Simulation summary

[DFT-PBEsol] monoclinic GaHf4In (C2/m), on the lattice of Ti4InGa: lowest optical-branch frequency at the BZ center (negative for an imaginary mode) = 78.43 1/cm
[PET-OMat-S (machine-learned potential)] trigonal Cd5Se6Zn (P31m): volume per atom = 28.8 Å³ per atom
[MACE-MPA-0 (machine-learned potential)] monoclinic Ag2CaS2Se2Si (C2): B0 = 33 GPa
[DFT-r2SCAN] orthorhombic As3Sc4Se (Cmmm): EPC constant λ = 0.176, electronic MFP λe (T = 300 K) = 14.27 nm
[DFT-PBEsol] orthorhombic AlAsGa3Sb3 (Pmm2): polycrystalline shear modulus in the Voigt-Reuss-Hill approximation = 33.14 GPa, modulus of elasticity (Hill average) = 83.13 GPa, Poisson's ratio (Hill) = 0.254, empirical Vickers hardness estimate = 5.005 GPa, longitudinal acoustic velocity (polycrystalline average) = 4.401 km s⁻¹
[DFT (LDA)] rhombohedral NiPt (R-3m), +0.75% biaxial strain in the (10-10) plane: magnetic moment = 0.48 Bohr magnetons per atom; vs lab value: unstrained NiPt (disordered, Fm-3m): saturation moment per atom 0.25 μB (disordered, vibrating sample magnetometer)
[Stillinger-Weber (force field)] Zn4S2SeTe (Pm), +0.8% uniaxial strain along [100]: strain energy = 0.487 meV atom⁻¹, tension-positive uniaxial stress = 0.869 GPa
[DFT-HSE06] NiAs-type AuSn, +1% uniaxial strain along [11-20]: lowest optical-branch frequency at the BZ center (negative for an imaginary mode) = 49.05 1/cm
[DFT (LDA)] orthorhombic AlBa2GaPb2Zn4 (Amm2): theoretical Eg = 0.00 eV
[DFT-PBEsol] orthorhombic Hg5SSe3Te (Imm2) (remark: doubtful: two programs disagree under PBEsol; metallic, and in good metals electrons carry most of the heat; the lattice part leaves out scattering by electrons, so may be too high): lattice thermal conductivity (κxx + κyy + κzz)/3 at 300 K = 0.524 W/(m·K)
[DFT-r2SCAN] Na6Ga2As3P (Cm), on the lattice of Na6Al2As3P: εs = 17.0
[DFT-HSE06] tetragonal Rh6ScZr (P4/mmm): electronic DOS in a window of about ±0.2 eV centered on the Fermi energy = 0.631 states/eV per atom